Simulation summary

crystal  symmetry  system  method  result  experimental value
4H-ZnS  -  biaxially strained by +0.5% in the (11-20) plane  GW (G₀W₀@r2SCAN)  onset of strong absorption (10 per μm) 4.758 eV; reflectance at 589 nm 16.09 %; refractive index at 589 nm 2.340; extinction coefficient at 589 nm 0.000; refractive index at 193 nm 3.094; extinction coefficient at 193 nm 1.236  unstrained ZnS (phase not stated): refractive index 2.4 (at 532 nm)
Ru3Ni2Co2  R-3m  -  MACE-MPA-0 (machine-learned potential)  shear modulus (Hill average) 126.9 GPa; Young's modulus (Hill average) 322.3 GPa; elastic constant C11 438.0 GPa; elastic constant C12 159.1 GPa; elastic constant C13 121.3 GPa; elastic constant C33 422.1 GPa  -
Mg2HfBiO6  R3  biaxially strained by +2.4% in the (0001) plane  DFT-r2SCAN  lattice constant a 5.493 Å; lattice constant c 14.09 Å; density 7.201 g/cm³; mean distance to the nearest neighbour 2.084 Å; shortest distance from Bi to its first shell of neighbours 2.231 Å; longest distance from Bi to its first shell of neighbours 2.322 Å  -
Ag2CdSiS3Te  Cm  -  DFT-HSE06  volume 24.5 Å³/atom  -